Computed values

Q: What does ωB97X-D3(BJ) give for PtF₆ + Al(CH₃)₂Cl → PtClF₅ + Al(CH₃)₂F (gas-phase ligand exchange)?
A: The ΔS_rxn at 298 K and 1 bar is 19.7 J/(mol K) and the ΔZPVE from reactants to products is -1.8 kJ/mol.

Q: What does r²SCAN on r²SCAN+rVV10 geometries give for an O atom (in HO2; bonded to O, and to Hf of the surface) of reacted H2O2 (split into HO2 (on Hf) and H (on O)) on bare, unpassivated (001) surface of the monoclinic polymorph of HfO₂ (surface coverage 0.95 nm⁻²) (remark: the surface is metastable, as it has a lower form; other products may be lower; less sure, as electrons probably drifted into a level that the hole pulls down)?
A: The Bader charge on O in the core-hole state, including the charge of the hole is -0.33 e and the extra electrons in the adsorbate's Bader volumes with the core hole relative to the ground state (overestimate of charge transfer) is 0.41.

Task: estimate the HSE06 on r²SCAN+rVV10 geometries result for wurtzite GaN co-doped with Mg (8.33% of cation sites) and Ti (8.33% of cation sites) ((0001) layer, +2% biaxial strain, one quasi-random Ga₄₀Mg₄Ti₄N₄₈ structure, lowest polarization-inversion path found with no constraint on the path, 48 formula units).
Answer: theoretical energy band gap (at the transition state) 2.9 eV

Task: estimate the DFT-PBEsol result for the band of the Si-Ge stretch of GeH3 bonded to Si (mixed with the motion of the slab's own bonds; one mode per cell) at the reacting site after the step Ge2H6(g) → GeH3* + GeH3* (at the two atoms of one dimer (bare Si and bare Ge)) on Si(001)-(2×1) surface terminated with hydrogen except at the reaction site (A_cell = 2.4 nm²) (remark: not checked against measurements; the product may have lower forms; less sure, as it couples to atoms that were held).
Answer: IIR per cell (E ⊥ surface) 0.0 km/mol

Q: What does r²SCAN ΔSCF on r²SCAN+rVV10 geometries give for a surface Al atom (bonded to 3 O, and to Ru of the adsorbate; 0.5 Å below the adsorbate-free surface's top heavy atom) beside intact adsorbed RuCp2 on bare amorphous Al2O3 (coverage 0.90 per nm²) (remark: its lab check passed, but had no case like this; one small patch, and a learned potential made the glass; a bond of the surface opens)?
A: The Al 2p3/2 CLS relative to the substrate component is 0.19 eV, the initial-state component of the Al 2p3/2 binding energy shift with respect to the substrate line is 0.59 eV and the relaxation contribution to the Al 2p3/2 chemical shift with respect to the substrate peak is -0.40 eV.

Task: estimate the r²SCAN+rVV10 result for the band of the antisymmetric Mo-N stretch of NH2 bonded to two Mo (one mode per cell) at the reacting site after the step NH3 → NH2* + H* (NH3 dissociates at a bond to H) on θ_O = 0.5 ML on Mo(110), threefold hollow sites, (2×1) (A_cell = 1.1 nm²) (remark: not checked against measurements; the product may have lower forms).
Answer: IIR per cell (E ⊥ surface) 0.0 km/mol

Q: What does DFT-r2SCAN give for a Sr-on-Ga substitution (Sr_Ga) in monoclinic Ga₂O₃ (octahedral Ga site, -1 charge state)?
A: The d(Sr–O) for the 5th–6th nearest O atoms is 2.44 Å and the radial spring constant between strontium and the 5th to 6th closest oxygen atoms is 3.5 eV/Å².

Task: estimate the DFT-r2SCAN result for Cd on Al's site at the threading edge (a-type) dislocation in AlN [P6₃mc, no. 186] (Burgers vector 1/3⟨11-20⟩, line along [0001], glide plane (1-100), core structure: 4 ring, one defect per 10.0 Å of line) (remark: this method missed its lab check in Si; the clean core has a lower form, which was corrected for).
Answer: Eb to the dislocation (q = -1, Eb > 0 attractive) 2.30 eV and Eb to the dislocation (q = 0, Eb > 0 attractive) 2.56 eV

Q: What does HSE06-D3(BJ) on r²SCAN+rVV10 geometries give for a bilayer of GaSe-type Ga2SSe (Se-Ga-Ga-S from the bottom) on HfS2 in AbC BaaB stacking (bottom-up stacking notation, uppercase anions, strained into a commensurate 1×1 cell) (remark: not checked against measurements; sensitive to the layer spacing, which this method didn't relax)?
A: The energy relative to AbC AccA stacking is 16.97 meV per unit cell.

Q: What does PBEsol ΔSCF on r²SCAN+rVV10 geometries give for a C atom (bonded to 2 H, N and C; one of 6 alike) of intact adsorbed Al(NEt2)3 on α-cristobalite SiO2(101) with 4.9 single silanols per nm² (coverage 0.61 per nm²) (remark: not checked against measurements; at best metastable, as a reacted form is lower)?
A: The core-level C 1s binding-energy shift (relative to C bonded to 2 H, N and C in gaseous Al(NEt2)3) is -0.08 eV.

Task: estimate the r²SCAN-D4/SMD//B3LYP-D4 result for the oxidation of the In–P bond in the InP cluster model In(OH)₂(H₂O)-PH₂ by H₂O₂ in aqueous solution (with 6 extra water molecules treated explicitly, 1 mol L⁻¹ etchant, oxidation via a multistep mechanism) (remark: this method missed its lab check; includes the metal's uptake of water; the metal may hold too few waters).
Answer: Gibbs free energy of the reactant complex relative to the separated reactants at 25 °C -34.7 kJ/mol, ΔG_TS1 vs. isolated reactants (In–O bond making plus 2 H transfers, T = 25 °C) -8.8 kJ/mol, ΔG of the intermediate vs. separated reactants (bond intact, new ligand other than H2O on the metal, 25 °C) -27.4 kJ/mol, free energy of the second transition state (formation of the P-O bond with cleavage of the In-P and O-O bonds) with respect to the isolated reactants at 25 °C 26.5 kJ/mol and relative Gibbs energy of the post-reaction complex (25 °C, separated reactants as zero) -344.9 kJ/mol

Q: What does rev-vdW-DF2 give for an ordered monolayer of the thiol C12H10S (R-SH → RS* + ½ H2, R = biphenyl-4-yl) on clean Ta(110) (molecular coverage 3.72 nm⁻², 2 per periodic cell) (remark: a packing with broken molecules is lower, so the layer may not last)?
A: The average number of bonds formed with the substrate is 4 per molecule and the mean d(S_mol–Ta_surf) is 2.63 Å.

Task: estimate the HSE06 ΔSCF on r²SCAN+rVV10 geometries result for a surface Ga atom (bonded to 3 N, and to C of the adsorbate; 0.1 Å below the adsorbate-free surface's top heavy atom) beside intact adsorbed acetylacetone (enol) on clean GaN(101̄0) slab (surface coverage 1.01 nm⁻²) (remark: its lab check passed, but had no case like this; at best metastable, as a reacted form is lower).
Answer: Ga 2p3/2 CLS relative to the substrate component 0.49 eV

Q: What does rev-vdW-DF2 give for AcOH/Au(111) (clean surface) (adsorbed as the whole molecule, 0.86 per square nanometre) (remark: the same calculation in r2SCAN+rVV10 missed its lab check; the real surface's reconstruction is left out)?
A: The adsorption energy E_ads (negative = exothermic) is -0.38 eV.

Q: What does HSE06 ΔSCF on r²SCAN+rVV10 geometries give for a C atom (in C9H24HfN3; bonded to 3 H and N; one of 3 alike) of the adsorbed product of the step Hf(NEtMe)4 → Hf(NEtMe)3* + NEtMe* on bare Ge(100), with buckled dimers (p(2×2)) (coverage 0.78 per nm²) (remark: not checked against measurements; the product may have lower forms)?
A: The core-level shift of C 1s, referenced to C bonded to 3 H and N in isolated Hf(NEtMe)4, mean of 4 such atoms is -0.27 eV.

Task: estimate the DFT-r2SCAN result for the Mn-N pair (Mn on Cu's site and interstitial N) in Al₂Cu [I4/mcm, no. 140] (θ-phase, 96 lattice sites per supercell, pair distance 2.98 Å, sharing 2 host neighbours, N sitting next to 4 Al atoms) (remark: not checked against measurements; the functionals find different magnetic states; may not be converged with the k-mesh).
Answer: binding energy Eb (positive values indicate an attractive interaction) -0.045 eV

Task: estimate the RPBE//rev-vdW-DF2 result for the dissociation of adsorbed OCHCH₂CO into adsorbed CHCH₂CO and O on Ir(100) (remark: not checked against measurements).
Answer: energy change of the surface reaction, each species adsorbed on its own -0.24 eV

Task: estimate the r²SCAN+rVV10 result for a short-circuited metal-insulator-metal stack (metal: Pt(111), insulator: wurtzite Al₀.₆₇Sc₀.₃₃N(0001)) (8 cation planes thick, ordered alloy with zigzag chains of the rarer cation, fcc Pt strained to fit the film, single domain, with 1/3 F added for each outermost cation at its top interface, polarized toward the top interface, at the interface that the polarization points toward) (remark: not checked against measurements; the film reconstructed here).
Answer: distance along the interface normal from the film's last cations to the 1st electrode layer 2.26 Å, first-layer buckling of the electrode 0.44 Å, areal charge density σ of the nearer electrode half from Bader analysis -4.81 e/nm², average net charge on the film's outermost fluorine atoms from Bader analysis -0.89 e, average net charge on the film's outermost nitrogen atoms from Bader analysis -1.92 e and maximum height of the film's F atoms above its outermost cation plane -1.00 Å

Task: estimate the r²SCAN molecular dynamics result for the recoil ejection of Cu from the surface of Cu(100), with half a layer of Cl in fourfold hollows (c(2×2)) (kick along the outward normal to the Cu atom, which has 8 Cu-Cu and 2 Cu-Cl bonds to the surface and lies 1.66 Å below the highest atom, 1.01 nm² cell at 0 K, one trajectory after a recoil of 6.634 eV, the departing fragment being the kicked atoms with any ligands that hung on them, less any that have broken away).
Answer: peak retarding force on the leaving fragment 3.03 eV/Å and rise of the departing fragment at the peak restoring force 5.40 Å

Task: estimate the DFT-PBEsol result for H diffusion along the symmetric tilt grain boundary of hcp Ru with boundary plane (112̄3) and tilt axis [11̄00] (remark: the same calculation in r2SCAN missed its lab check).
Answer: Arrhenius activation energy for diffusion along [11̄00], including any point-defect formation term 0.32 eV, Arrhenius activation energy for diffusion along [112̄2̄], including any point-defect formation term 0.58 eV, activation energy difference relative to bulk diffusion, along the easiest direction -0.26 eV and ΔQ + E_seg for the direction of lowest activation energy, with ΔQ = Qgb − Q_bulk -0.51 eV

Task: estimate the r²SCAN+rVV10 result for polar o-ZrO₂ with 6.25% of the cations replaced by Mg and 3.12% of the O sites left vacant as compensation ((111) thin film, in-plane biaxial strain 0%, one Zr₃₀Mg₂O₆₂ quasirandom supercell, homogeneous ferroelectric switching along the Pbcm path in which O²⁻ penetrates the cation planes).
Answer: average displacement of the anions with respect to the cations 0.785 Å and effective charge per anion over the polarisation reversal path -2.00 e

Task: estimate the r²SCAN+rVV10 result for the band of the bend of OH bonded to Al and In (one mode per cell) at the reacting site before the step O-H* + O-AlMe2* → (O)2AlMe* + CH4 (earlier: AlMe3 monomer binds at O-H and loses Me as CH4) on InGaZnO₄ (amorphous, surface OH: 6.9 nm⁻²) (A_cell = 1.2 nm²) (remark: one small patch, and a learned potential made the glass; noisy force constants).
Answer: band composition (share of the assigned motion) 68 %

Q: What does LAK on r²SCAN geometries give for an In atom (bonded to 6 O at 2.08 to 2.45 Å) in amorphous In-Ga-O with In:Ga = 3:1 (defect-free quenched configuration #7) (remark: such values missed their lab check, which had only other elements; a learned potential made the glass; the sign means little, as η is near 1)?
A: The nuclear quadrupole interaction constant C_Q(¹¹⁵In) is -228 MHz.

Task: estimate the HSE06 ΔSCF on r²SCAN+rVV10 geometries result for a surface Zr atom (bonded to 6 O, and to O of the adsorbate; 0.9 Å below the adsorbate-free surface's top heavy atom; one of 2 alike) beside intact adsorbed CoCp(CO)2 on bare, unpassivated (1̄11) surface of the monoclinic polymorph of ZrO₂ (surface coverage 0.75 nm⁻²) (remark: its lab check passed, but had no case like this; its calibration, in a metal, may not carry over; less sure, as electrons probably drifted into a level that the hole pulls down; less sure for a transition metal in a compound).
Answer: EB(Zr 3d5/2) (adsorbate-free surface E_vac = 0, calibrated to one experimental line) 186.79 eV

Task: estimate the DFT-r2SCAN result for an O atom (neighbours Zn at 1.84 Å (which has 3 O), Zn at 1.89 Å (4 O), In at 2.07 Å (5 O); 2.65 Å from the defect) at an O vacancy (charge 0; the missing O was bonded to 3 In and 1 Zn; nearest metals In at 1.8 Å, In at 2.1 Å, Zn at 2.4 Å, In at 2.4 Å and Ga at 2.9 Å) in amorphous In-Ga-Zn oxide (In:Ga:Zn = 3:1:1) (remark: not checked against measurements; a learned potential made the glass; with the core hole its sign may differ).
Answer: initial-state ΔBE(O 1s) vs. the O mean in the defect-free film 0.52 eV and initial-state contribution to the O 1s binding energy shift, referenced to the same atom with no defect present 0.85 eV

Task: estimate the RPBE on r²SCAN geometries result for Sc on Ir's site in IrAl [Pm-3m] (remark: not checked against measurements; may not be converged with the cell's size).
Answer: heat of solution of scandium (references: bulk Sc and bulk Ir) 1.66 eV

Q: What does LC-ωPBE-D3(BJ)/SMD//B3LYP-D4 give for bond-breaking attack by aqueous F⁻ on the Si–O bond of the Ga-silicate model cluster SiF₃–OGa(OH)₂(H₂O) (plus 3 explicit H2O, etchant conc. 1 M, proceeding associatively) (remark: this method missed its lab check; includes the metal's uptake of water; the metal may hold too few waters; forms with a further bridge, which can be much lower, were left out)?
A: The Gibbs free energy of the reactant complex relative to the separated reactants at 25 °C is -6.7 kJ/mol, the G_rel of the 1st TS (forming Si–F bond, 25 °C, zero at separated reactants) is 11.3 kJ/mol, the ΔG of the first intermediate (adduct) vs. separated reactants at 25 °C is -28.4 kJ/mol, the Gibbs free energy change from the isolated reactants to the second transition state (hydrogen transfer) at 25 °C is -16.4 kJ/mol, the ΔG(IM2) relative to isolated reactants (adduct, T = 25 °C) is -22.2 kJ/mol and the relative Gibbs energy of the third transition state (Si-O bond formation, 25 °C, separated reactants = 0) is -1.0 kJ/mol.

Task: estimate the LDA on r²SCAN+rVV10 geometries result for an MFM capacitor at V = 0 (film: Pca21 Hf₀.₅Zr₀.₅O₂ (001), both electrodes: Ru (0001)) (single-domain ordered-alloy slab with 8 cation planes, hexagonal close-packed ruthenium strained to match it, abrupt contacts, P = 0 for cubic fluorite) (remark: not checked against measurements; the electrode is strained by up to 5.9%).
Answer: out-of-plane electric field Ez inside the film (negative if antiparallel to P) 2.5 MV/cm

Task: estimate the r²SCAN with HSE06 band edges result for the Fe interstitial (Feᵢ) in Al₇BN₈ [Cm, no. 8] (chemically ordered alloy) (remark: a lower state may be missing; less sure for a partly filled d or f shell; the host's gap may be too narrow).
Answer: trap level Et − Ev (+1/+2) 1.85 eV, trap depth Ec − Et (+1/+2) 3.23 eV, trap level Et − Ev (0/+1) 2.76 eV, trap depth Ec − Et (0/+1) 2.33 eV, trap level Et − Ev (-1/0) 4.23 eV and trap depth Ec − Et (-1/0) 0.85 eV

Q: What does ωB97M-V/SMD//B3LYP-D4 give for the third transition state in the aqueous cleavage of the Si-O bond of Si(NH2)3-OSiH3 (a cluster model of silicon oxynitride) by HF2⁻ with NH4⁺ (3 further explicit waters, etchant at 1 mol/L, its parts already together, associative path; at this point: Si-O forms and H transfer)?
A: The Wiberg index of the scissile Si–O bond to the leaving group is 0.67, the central Si atomic charge (IAO) is 1.82 e, the leaving-oxygen IAO charge is -1.02 e and the WBI of the forming Si–O bond is 0.11.

Q: What does rev-vdW-DF2//r²SCAN+rVV10 give for a neutral Si atom on Ga's site in clean GaAs(001)-c(4×4)β, strained by −3.0% in its plane (1.20 nm² cell) (remark: r2SCAN+rVV10 missed its lab check)?
A: The segregation energy, atomic layer 9 → atomic layer 3 (negative values favor segregation) is -0.67 eV, the segregation energy from the ninth to the fifth atomic layer (negative if favourable) is -0.29 eV and the layer-9-to-layer-7 segregation energy, counting atomic layers (negative means favourable) is -0.12 eV.

Q: What does DFT-r2SCAN give for F trapped at a vacancy of Mo in MoP [P-6m2] (remark: not checked against measurements)?
A: The common logarithm of the vacancy content per matrix atom that puts half of the F in F–vacancy complexes at 100 °C is -27.8, the common logarithm of the vacancy content per matrix atom that puts half of the F in F–vacancy complexes at 400 °C is -15.9 and the common logarithm of the vacancy content per matrix atom that puts half of the F in F–vacancy complexes at 800 °C is -10.3.